DFT results

Q: What does r2SCAN give for Te-doped AlAs (F-43m, 6.25% of As sites substituted, 1.4×10²¹ cm⁻³) (non-SOC calculation, ordered array of neutral impurities, host at its undoped r2SCAN lattice constants) (remark: not checked against measurements)?
A: The no. of mobile electrons per dopant atom is 1.

Task: estimate the HSE06//r²SCAN+rVV10 result for initially clean m-WO₃(001) with substitutional S_O at an areal density of 0.9 nm⁻² (lateral cell area of 1.08 nm²).
Answer: shift of the vacuum level from the unmodified surface, relative to the potential deep in the slab -0.26 eV

Q: What does HSE06 give for manganese on the silicon site in Si₂N₂O (space group Cmc2₁, No. 36) (charge 0, spin 3/2, about C1 symmetry, nucleus: Si with 1 O at 1.62 Å and 3 N at 1.72 to 1.73 Å, 3.13 Å from the atom with the most spin) (remark: the isotropic part lacks core polarization)?
A: The isotropic hyperfine interaction with the ²⁹Si nucleus is -7.99 MHz and the b(²⁹Si) (A∥ = a + 2b) is -0.83 MHz.

Q: What does DD-r²SCAN give for vacancy-mediated sulfur diffusion on the oxygen sublattice in quartz-type GeO₂ (path: the lowest for long-range travel along one line, charge +2) (remark: a rival form or path lies close; depends on the cell's size; not checked against measurements)?
A: The migration volume (positive if pressure raises the barrier) is -8.8 Å^3, the ∂Em/∂ε_biax in the (001) plane, tensile strain positive is -33 meV/%, the lowest (signed) strain coefficient of the migration energy among orientations, under uniaxial tension along [100] is -124 meV/% and the max. dE_m/dε over orientations (uniaxial stress ∥ [100], tensile ε > 0) is 70 meV/%.

Q: What does TASK give for an O vacancy near the interface in HfO₂/SiO₂/Si(110) (interface 1: SiO₂ on upper Si(110) face, distance into amorphous SiO₂: 0.8 Å, nearest neighbors of site: 2 Si) (remark: one site in one model; one charge is only metastable; the same calculation in HSE06 missed its lab check)?
A: The (+2/+1) charge transition level above the Si VBM is -0.34 eV and the (+1/0) charge transition level above the Si VBM is -0.44 eV.

Q: What does HSE06 give for a complex of a nitrogen interstitial defect and titanium on the hafnium site in monoclinic HfO₂ (space group P2₁/c, No. 14) (net spin moment: 0 μB for charge +1, 1 μB for charge 0, metastable defect configuration for charge +1) (remark: one charge is never the lowest (negative U); such values missed their lab check)?
A: The structural relaxation energy of the q = +1 state from the atomic positions of the q = 0 state is 1.25 eV, the Huang–Rhys factor S for relaxation in charge state +1 from the geometry of charge state 0 is 29, the ħΩ (charge +1, +1/0 configuration coordinate) is 37 meV, the structural relaxation energy of the q = 0 state from the atomic positions of the q = +1 state is 1.31 eV, the Huang–Rhys factor S for relaxation in charge state 0 from the geometry of charge state +1 is 32 and the ħΩ (charge 0, +1/0 configuration coordinate) is 36 meV.

Task: estimate the HSE06 result for a complex of titanium on the silicon site and beryllium on the silicon site in 4H-SiC (space group P6₃mc, No. 186) (4H polytype, charge 0, spin 1, on the hexagonal site of Si and the quasi-cubic site of Si, about Cs symmetry, nucleus: C with 3 Si at 1.86 to 1.87 Å and 1 Be at 2.05 Å, with the most spin, mean of 2 alike).
Answer: A(¹³C) principal value (smallest in magnitude) 7.64 MHz, intermediate-magnitude principal value of the ¹³C hyperfine tensor 10.8 MHz, largest-magnitude principal value of the ¹³C hyperfine tensor 69.1 MHz and core polarisation term of the ¹³C isotropic HFCC -24.4 MHz

Task: estimate the RPBE on r²SCAN geometries result for vacancy-mediated gold diffusion in MoP (space group P6̄m2, No. 187) (on the P sublattice, in a pair with one P vacancy) (remark: not checked against measurements).
Answer: Eb(solute–vacancy), with Eb > 0 for attraction 0.07 eV